Within r2SCAN meta-GGA, SrCa₃(CO₃)₄ (R32, No. 155) is found to have a Sr-site Vzz of -3.66 ×10²¹ V/m², a Sr-site field-gradient asymmetry parameter of 0.00, an absolute value of the nuclear quadrupole coupling constant of strontium of 27.0 MHz, a highest ν_NQR(Sr) of 4.50 MHz, a Ca-site Vzz of -1.46 ×10²¹ V/m² and a Ca-site field-gradient asymmetry parameter of 0.02.
Within r2SCAN meta-GGA, Hf₂ZrP (Cmcm, No. 63) is found to have a cell volume per atom of 19.4 Å^3/atom.
Within r2SCAN meta-GGA, NbPd₆Te (P4/mmm, No. 123) is found to have a real part ε1 of the complex permittivity for 633 nm light of 3.6 and an imaginary relative permittivity (2nk) at 633 nm of 29.
Within r2SCAN meta-GGA, Ba₂ZnV₂O₈ (P2₁/c, No. 14) is found to have a mean Bader charge on barium atoms of 1.66 e, a mean Bader charge on zinc atoms of 1.33 e, a mean Bader charge on vanadium atoms of 2.23 e and a mean Bader charge on oxygen atoms of -1.14 e.
Li₂PdNpO₆ (R3, No. 146) was studied in r2SCAN meta-GGA, where its magnetic moment per atom equals 0.10 μB/atom.
Na₂U₂O₇ (C2/m, No. 12) was studied in r²SCAN shifted to the HSE06 gap + spin-orbit coupling, where its refractive index extrapolated to infinite wavelength equals 1.95, its optical permittivity ε_opt equals 3.81, its refractive index n (λ = 589 nm) equals 2.01, its Δn(λ → ∞) equals 0.061, its optical birefringence at 589 nm equals 0.043 and its reciprocal dispersive power equals 21.
Within r2SCAN meta-GGA, ZnVAsO6 (P-31c) is found to have a mn* parallel to the (001) plane of 0.79 m0 and an electron effective mass along [001] of 8.2 m0.
Within r²SCAN+rVV10, RbAgHfTeSe2 (P21/m) is found to have a tellurium 5s band centre (filled states only, valence band top at zero) of -11.55 eV, a 5p orbital population per Te atom (occupied states) of 4.7, a tellurium 5p band centre (filled states only, valence band top at zero) of -2.87 eV, a 4p orbital population per Se atom (occupied states) of 4.7 and a selenium 4p band centre (filled states only, valence band top at zero) of -3.60 eV.
ZrNbNi (P2₁/m, No. 11) was studied in r2SCAN meta-GGA, where its interband ε2 at 3 eV equals 17 and its interband ε2 at 5 eV equals 11.
AcRh2Al5 (Immm) was studied in r2SCAN meta-GGA, where its 450 nm reflectance equals 48 %, its 550 nm reflectance equals 50 %, its 633 nm reflectance equals 54 % and its 650 nm reflectance equals 57 %.
Within HSE06 hybrid DFT, Ca₃Rh₂H₁₂ (P-3m1, No. 164) is found to have a calculated smallest valence-to-conduction band separation at the same k-point of 4.15 eV and a calculated electronic band gap Eg with SOC included of 3.80 eV.
LiBaErS₃ (Cmcm, No. 63) was studied in r2SCAN meta-GGA, where its absolute value of the nuclear quadrupole coupling constant of barium equals 8.44 MHz and its highest ν_NQR(Ba) equals 4.69 MHz.